Simulation summary

PBE+D3(BJ) gives GeS2 (Ibam) a crystallographic density Dx of 2.998 g cm⁻³, an average nearest-neighbor distance of 2.242 angstrom, a lattice parameter a of 5.745 angstrom, a unit-cell parameter b of 8.985 angstrom, a unit-cell parameter c of 5.870 angstrom and an average bond length from S to its 2 closest atoms of 2.242 angstrom. In the lab, GeS2 (phase not stated) shows a density of 2.94 g/cm³ (287 K).

PBEsol predicts that a sheet of ordered Hf0.5Zr0.5Se2 has an average nearest-neighbor distance of 2.660 angstrom, an out-of-plane distance between the outermost atoms of 3.155 angstrom, a lattice parameter a of 3.729 angstrom, a unit-cell parameter b of 6.443 angstrom and an average bond length from Se to its 3 closest atoms of 2.666 angstrom.

vdW-DF predicts that the (11-20) face of AlBN2 (P3m1, No. 156) (4.3 Å thick) has a VBM depth below vacuum of 5.04 eV.

PBE gives Co5Pd3N2 (I4/mmm, No. 139) (remark: doubtful: the cell and its end members may not have kept one structure) a formation energy referenced to the Pm-3m phases of Co4N and Pd4N of -65.12 meV per atom.